DFT results

Task: estimate the DFT-r2SCAN result for Mn2FeGe in P4/mmm, no. 123.
Answer: largest local moment 3.41 μB, Js 0.00 T, absolute spin polarisation at the Fermi level 0.00 % and magnetic energy difference ΔE = E_other − EFM (lowest-energy other order) -31 meV per magnetic atom

Q: What does DFT-r2SCAN give for Nb4Fe7Ge in P-3m1, no. 164?
A: The largest local moment is 2.57 μB, the Js is 0.00 T, the absolute spin polarisation at the Fermi level is 0.00 % and the magnetic energy difference ΔE = E_other − EFM (lowest-energy other order) is -11 meV per magnetic atom.

Q: What does r2SCAN+U give for CuMgFeO3 in P2_1/c, no. 14?
A: The largest local moment is 3.84 μB, the Js is 0.00 T and the magnetic energy difference ΔE = E_other − EFM (lowest-energy other order) is -66 meV per magnetic atom.

Q: What does r2SCAN+rVV10 give for LaMnB in P4/nmm, no. 129 (remark: the magnetic order is undecided)?
A: The largest local moment is 2.22 μB, the Js is 0.49 T, the absolute spin polarisation at the Fermi level is 12 % and the magnetic energy difference ΔE = E_other − EFM (lowest-energy other order) is -1 meV per magnetic atom.

Q: What does r2SCAN+U give for VMo2O6 in P4_2/mnm, no. 136?
A: The largest local moment is 1.14 μB, the Js is 0.59 T, the absolute spin polarisation at the Fermi level is 100 % and the magnetic energy difference ΔE = E_other − EFM (lowest-energy other order) is 17 meV per magnetic atom.

Q: What does DFT-r2SCAN give for W4CrFePtCu in P21/m?
A: The largest local moment is 3.30 μB, the Js is 0.20 T, the absolute spin polarisation at the Fermi level is 19 % and the magnetic energy difference ΔE = E_other − EFM (lowest-energy other order) is -113 meV per magnetic atom.

Task: estimate the DFT-r2SCAN result for NbF3 in Ibam, no. 72.
Answer: largest local moment 0.97 μB, Js 0.00 T and magnetic energy difference ΔE = E_other − EFM (lowest-energy other order) -9.1 meV per magnetic atom

Q: What does r2SCAN+rVV10 give for NiPtS2 in P4_2/mmc, no. 131?
A: The largest local moment is 0.71 μB, the Js is 0.00 T, the absolute spin polarisation at the Fermi level is 0.00 % and the magnetic energy difference ΔE = E_other − EFM (lowest-energy other order) is -28 meV per magnetic atom.

Q: What does r2SCAN+U+rVV10 give for KV3Si6O17 in C2/m, no. 12?
A: The largest local moment is 1.55 μB, the Js is 0.00 T and the magnetic energy difference ΔE = E_other − EFM (lowest-energy other order) is -12 meV per magnetic atom.

Task: estimate the DFT-r2SCAN result for Mn2CoIrSi2 in Pmn2_1, no. 31.
Answer: largest local moment 3.59 μB, Js 1.17 T, absolute spin polarisation at the Fermi level 25 % and magnetic energy difference ΔE = E_other − EFM (lowest-energy other order) 32 meV per magnetic atom

Task: estimate the DFT-r2SCAN result for Ra2Mn3CuAs3Te in P4/nmm, no. 129.
Answer: largest local moment 3.99 μB, Js 0.00 T and magnetic energy difference ΔE = E_other − EFM (lowest-energy other order) -419 meV per magnetic atom

Task: estimate the DFT-r2SCAN result for Y2CoTi2N5 in Cm, no. 8.
Answer: largest local moment 2.02 μB, Js 0.00 T, absolute spin polarisation at the Fermi level 38 % and magnetic energy difference ΔE = E_other − EFM (lowest-energy other order) -8 meV per magnetic atom

Q: What does DFT-r2SCAN give for TaCo3 in R-3m, no. 166?
A: The largest local moment is 0.99 μB, the Js is 0.46 T, the absolute spin polarisation at the Fermi level is 91 % and the magnetic energy difference ΔE = E_other − EFM (lowest-energy other order) is 14 meV per magnetic atom.

Q: What does DFT-r2SCAN give for LuVGe in I4/mmm?
A: The largest local moment is 1.99 μB, the Js is 0.00 T, the absolute spin polarisation at the Fermi level is 0.00 % and the magnetic energy difference ΔE = E_other − EFM (lowest-energy other order) is -217 meV per magnetic atom.

Q: What does r2SCAN+U give for CaAgCoF6 in P21/c (remark: the magnetic order is undecided)?
A: The largest local moment is 3.10 μB, the Js is 0.00 T and the magnetic energy difference ΔE = E_other − EFM (lowest-energy other order) is 0.0 meV per magnetic atom.

Q: What does r2SCAN+rVV10 give for Nb3Mn2FeSi3 in Amm2, no. 38 (remark: the magnetic order is undecided)?
A: The largest local moment is 2.76 μB, the Js is 0.23 T, the absolute spin polarisation at the Fermi level is 7 % and the magnetic energy difference ΔE = E_other − EFM (lowest-energy other order) is -159 meV per magnetic atom.

Q: What does DFT-r2SCAN give for FePtSi2 in P2_1/m, no. 11?
A: The largest local moment is 1.47 μB, the Js is 0.00 T, the absolute spin polarisation at the Fermi level is 0.00 % and the magnetic energy difference ΔE = E_other − EFM (lowest-energy other order) is -69.5 meV per magnetic atom.

Task: estimate the DFT-r2SCAN result for Ca3IrO5 in C2/c, no. 15 (remark: the magnetic order is undecided).
Answer: largest local moment 0.46 μB, Js 0.03 T and magnetic energy difference ΔE = E_other − EFM (lowest-energy other order) 0.0 meV per magnetic atom

Task: estimate the r2SCAN+U result for Cs3FeI2Br3F in Pc, no. 7.
Answer: largest local moment 3.72 μB, Js 0.00 T and magnetic energy difference ΔE = E_other − EFM (lowest-energy other order) -4 meV per magnetic atom

Q: What does r2SCAN+rVV10 give for RuIrO5 in P2_1/c, no. 14?
A: The largest local moment is 0.79 μB, the Js is 0.00 T and the magnetic energy difference ΔE = E_other − EFM (lowest-energy other order) is -70 meV per magnetic atom.

Q: What does DFT-r2SCAN give for L12 Fe3Al in Pm-3m, no. 221?
A: The largest local moment is 2.58 μB, the Js is 1.74 T, the absolute spin polarisation at the Fermi level is 47 % and the magnetic energy difference ΔE = E_other − EFM (lowest-energy other order) is 136 meV per magnetic atom.
Experimentally, Fe3Al (Fm-3m) has an ordered moment of 2.14 μB (for Fe, Fe I site) and a saturation magnetisation of 1.1 T (293 K).

Q: What does HSE06+D3 give for Re(NH3)2O(OH)2·2H2O in C2, no. 5 (remark: the magnetic order is undecided)?
A: The largest local moment is 1.19 μB and the Js is 0.00 T.

Task: estimate the DFT-r2SCAN result for VPd5Te in P4/mmm, no. 123.
Answer: largest local moment 1.91 μB, Js 0.00 T, absolute spin polarisation at the Fermi level 0.00 % and magnetic energy difference ΔE = E_other − EFM (lowest-energy other order) -32 meV per magnetic atom

Task: estimate the DFT-r2SCAN result for RbCeHgO3 in Amm2, no. 38 (remark: the magnetic order is undecided).
Answer: largest local moment 0.10 μB, Js 0.00 T and absolute spin polarisation at the Fermi level 1 %

Task: estimate the DFT-r2SCAN result for ZrTi2Ni3As in Pmm2, no. 25 (remark: the magnetic order is undecided).
Answer: largest local moment 0.65 μB, Js 0.10 T, absolute spin polarisation at the Fermi level 5 % and magnetic energy difference ΔE = E_other − EFM (lowest-energy other order) 1 meV per magnetic atom

Q: What does r2SCAN+U give for MnF3 in P2_12_12_1, no. 19?
A: The largest local moment is 3.28 μB, the Js is 0.93 T and the magnetic energy difference ΔE = E_other − EFM (lowest-energy other order) is 6 meV per magnetic atom.
Experiment gives MnF3 (monoclinic, C2/c) an ordered moment of 4 μB (for Mn, 4.2 K).

Task: estimate the DFT-r2SCAN result for CaMo in Cmcm, no. 63.
Answer: largest local moment 0.14 μB, Js 0.00 T, absolute spin polarisation at the Fermi level 8 % and magnetic energy difference ΔE = E_other − EFM (lowest-energy other order) 177 meV per magnetic atom

Q: What does DFT-r2SCAN give for Au2GeMoO6 in P3, no. 143 (remark: the magnetic order is undecided)?
A: The largest local moment is 0.47 μB, the Js is 0.00 T, the absolute spin polarisation at the Fermi level is 54 % and the magnetic energy difference ΔE = E_other − EFM (lowest-energy other order) is 0.0 meV per magnetic atom.

Task: estimate the r2SCAN+U result for Cu3NiSi4O12 in P2/m, no. 10 (remark: the magnetic order is undecided).
Answer: largest local moment 1.71 μB, Js 0.05 T and magnetic energy difference ΔE = E_other − EFM (lowest-energy other order) -3 meV per magnetic atom

Q: What does DFT-r2SCAN give for LiMn2In in F-43m, no. 216?
A: The largest local moment is 4.13 μB, the Js is 0.05 T, the absolute spin polarisation at the Fermi level is 29 % and the magnetic energy difference ΔE = E_other − EFM (lowest-energy other order) is -296 meV per magnetic atom.

Task: estimate the DFT-r2SCAN result for Sr3Mo2Al3 in Cmcm, no. 63 (remark: the magnetic order is undecided).
Answer: largest local moment 0.07 μB, Js 0.01 T and absolute spin polarisation at the Fermi level 10 %

Q: What does DFT-r2SCAN give for V3Se4 in P6_3/m, no. 176?
A: The largest local moment is 1.92 μB, the Js is 0.00 T, the absolute spin polarisation at the Fermi level is 0.00 % and the magnetic energy difference ΔE = E_other − EFM (lowest-energy other order) is -58 meV per magnetic atom.